First-principles data

compound & space group & functional & computed energy band gap [eV] \\
\hline
Li3RuO3 & P1 & hybrid DFT (HSE06) & 1.81 \\